Computed values

compound	symmetry	system	method	remark	result
AgNi4	R-3m	-	EAM (force field)	-	lowest Γ-point phonon frequency excluding acoustic modes (imaginary reported as negative) 48.62 1/cm
CsP2RbZn2	P-3m1	-	optB86b-vdW	without LO-TO splitting	highest phonon wavenumber at q = 0 (without LO–TO splitting) 307 1/cm
NaBrF2	P63/mmc	at 4 GPa	GGA-PBEsol	doubtful	low-frequency dielectric constant 5.4
Br5HfIRb2	I4mm	sheared by +2.25% between the [110] and [001] axes	r²SCAN	without LO-TO splitting	highest phonon wavenumber at q = 0 (without LO–TO splitting) 200 1/cm